With PET-OMat-S (machine-learned potential), we obtain for AgPt3Pd (#15) a cell volume per atom of 15.8 Å³ per atom.